Q: What does DFT-HSE06 give for NbMn2Fe [P4/mmm]?
A: The theoretical band gap is 0.00 eV.

Q: What does DFT-PBEsol give for SnCd3Se4 [P2/c]?
A: The theoretical band gap is 0.00 eV.

Q: What does DFT-PBEsol give for MgBeZn2O4 [I-42m]?
A: The theoretical band gap is 2.14 eV.

Q: What does DFT-r2SCAN give for PtNi2In4 [R-3m] (+3% uniaxial strain along [0001], other dimensions held)?
A: The theoretical band gap is 0.00 eV.

Task: estimate the DFT-PBEsol result for A15 Cr3Pt [Pm-3n] (+0.75% biaxial strain in the (111) plane).
Answer: theoretical band gap 0.00 eV

Q: What does DFT (LDA) give for Ti2Rh [I4/mmm] (+3% uniaxial strain along [001])?
A: The theoretical band gap is 0.00 eV.
Experimentally, unstrained Ti2Rh (phase not stated) has a band gap of 0 eV (a metal, no gap).

Task: estimate the HSE12s result for InAlTeSe2 [Cm].
Answer: theoretical band gap 1.00 eV

Task: estimate the DFT-r2SCAN result for Pt5CuSi [P4/mmm] (on the lattice of Pt5AgSi).
Answer: theoretical band gap 0.00 eV